## WSSe in P-3m1, two-dimensional crystal, 2 layers
DFT (r2SCAN) results
hole effective mass (harmonic mean over directions): 0.695 m0

## Y2ScGaAlN5 in Cm
DFT-PBEsol results
hole effective mass (harmonic mean over directions): 0.492 m0